{"formula": "diamond cubic silicon", "sg": "Fd-3m, No. 227", "case": "defect pair of substitutional Ge and a N interstitial (Ge_Si–N_i), charge 0, spin 1/2, about Cs symmetry, nucleus: Si with 1 N at 1.76 Å, 2 Si at 2.33 Å and 1 Ge at 2.49 Å, 3.0 Å from the atom with the most spin", "xc": "PBEsol on HSE06 geometries", "local spin population from Voronoi analysis [electrons]": 0.016}